Computed values

Calculations on Sn<sub>13</sub>C (I-4m2) with PET-OMat-S (machine-learned potential) yield a K<sub>0</sub> of 39 GPa.